{"formula": "RhPdPtSb", "sg": "P4/nmm", "xc": "r2SCAN meta-GGA", "⟨q_Bader⟩(Rh) [e]": -0.27, "⟨q_Bader⟩(Pd) [e]": -0.11, "⟨q_Bader⟩(Pt) [e]": -0.39, "⟨q_Bader⟩(Sb) [e]": 0.77}